First-principles data

Calculations on SnMgS3 in Pnma with PBEsol yield a mean atomic volume of 20.3 Å³/atom.
With PBEsol, we obtain for PbMg2HgTe4 in P2/m a heat of formation of -0.48 eV/atom.